Formula	Case	Functional	Remark	E(initial) w.r.t. isolated passivated site (q = 0) + gas-phase HCl [eV]
Ge dangling bond back-bonded to two Ge and one O near the GeO$_2$/Ge(001) interface	0.9 Å into the Ge from interface 1, total charge 0, reaction: among the atoms of Ge-H + HCl, a step that breaks Ge-H and O-H and forms Ge-Cl and H-H	HISS	one path at one site in one model; not checked against measurements	0.69
a Ga dangling bond (backed by three N) near the interface of SiO2 on the polar faces of Al0.25Ga0.75N	0.6 Å into the Al0.25Ga0.75N from interface 1, the metal face, (0001), of Al0.25Ga0.75N against SiO2, total charge 0, reaction: among the atoms of Ga-H + HCl, a step that breaks Ga-O, Ga-H and Cl-H and forms Al-Cl and H-H	r2SCAN	one path at one site in one model; an end point may not be fully relaxed; may include a change elsewhere in the stack; not checked against measurements	0.67